Task: estimate the sX-LDA result for a (001)-oriented film of RbAgS3 (thickness ≈ 10 Å, indices referred to the ordered cell, Se substituted for the outermost S).
Answer: conduction band minimum below the vacuum level 3.32 eV

Q: What does PBEsol give for Mg2Pd3Sb in P-3m1, No. 164?
A: The C33 is 204.1 GPa, the C44 is 29.68 GPa, the VRH Poisson's ratio is 0.365, the polycrystalline longitudinal elastic wave velocity vl is 4.447 km s⁻¹, the transverse elastic wave velocity in the polycrystal is 2.051 km s⁻¹ and the elastic Debye temperature θD is 270.9 K.

Task: estimate the optB88-vdW result for a freestanding sheet of ZrPt2S2Se4 in Cm, No. 8 (1 layer thick).
Answer: hole eff. mass (directional harmonic avg.) 0.917 m0

Task: estimate the optB88-vdW result for a Zn dopant on an In site (site 2 of 2) in Pd12AuIn3 in P4/mmm, No. 123 (sublattice concentration 1/6).
Answer: near-Fermi-level density of states (DOS, window half-width ≈ 0.4 eV) 0.824 states/eV per atom

Q: What does rVV10 give for a sheet of MnSn2O2Cl2 in C2/m (1 layer) (remark: not the ground state)?
A: The maximum site-projected spin moment is 4.160 μB.

Task: estimate the r2SCAN+SOC result for a Ga dopant on a Si site (site 1 of 4) in HfW2TiSi4 in Pm, No. 6 (sublattice concentration 1/16) (remark: doubtful: it includes the strain energy of another functional's geometry).
Answer: ΔE_sub 0.74 eV

Task: estimate the HSE06 result for a neutral Fe vacancy (next to 4 Fe, 6 Ni and 2 Pd) in Fe6PdNi5 in Cmmm, No. 65 (supercell size: 36 atoms) (remark: doubtful).
Answer: total spin moment ms of the cell 65.05 μB

Q: What does r²SCAN give for a Pd dopant on a Cu site in CaCu2O3 in Pmmn, No. 59 (sublattice concentration 1/16)?
A: The near-Fermi-level density of states (DOS, window half-width ≈ 0.4 eV) is 0.272 states/eV per atom.